First-principles data

r2SCAN meta-GGA gives Ga2In5P7 (space group #160) (remark: without LO-TO splitting) a highest Γ-point phonon frequency of 370 cm^-1.
DD-r2SCANH gives Al2InLi3Se6 (space group #82) a theoretical smallest valence-to-conduction band gap at the same k-point of 4.056 eV.
DFT-LDA gives BCHf (space group #194) a ΔE_f of -0.41 eV/atom.
DFT-LDA gives NaLiAgBi (space group F-43m) an average DOS within approximately ±0.2 eV of the Fermi level of 0.059 states/eV per atom.